Simulation summary

When EuAlGe (space group P-6m2) is calculated with DFT-PBEsol (remark: without LO-TO splitting), the top zone-centre optical mode is 368 cm-1.
When InAl2P3 (space group P3m1) (-1.2% isotropic strain within the (0001) plane) is calculated with DFT-PBEsol (remark: without LO-TO splitting), the top zone-centre optical mode is 442 cm-1.